crystal, case, functional, remark, E(separated products) − E(separated reactants) [eV]
"Si dangling bond bonded to two Si atoms and one Ge atom near the SiO2/strained Si0.5Ge0.5(001) interface, Si0.5Ge0.5 at the in-plane lattice constant of Si", "0.8 Å into the Si0.5Ge0.5 from interface 2, total charge 0, reaction: Si• + HCl → Si-Cl + H", r2SCAN meta-GGA, one path at one site in one model; not checked against measurements, 1.15
Si dangling bond back-bonded to two Si and one O near the HfO2/Si(001) interface, "0.6 Å into the Si from interface 2, the lower (001) face of Si against HfO2, total charge 0, reaction: Si• + HF → Si-F + H", RPBE, one path at one site in one model; not checked against measurements, 0.12
"a Si dangling bond (backed by one Ge, one O and one Si) near the interface of HfO2/SiO2 on Si0.5Ge0.5(001) strained to Si", "0.7 Å into the Si0.5Ge0.5 from interface 1, the upper (001) face of Si0.5Ge0.5 against SiO2, total charge 0, reaction: Si• + HCl → Si-Cl + H", LC-ωPBE, one path at one site in one model; not checked against measurements, 0.57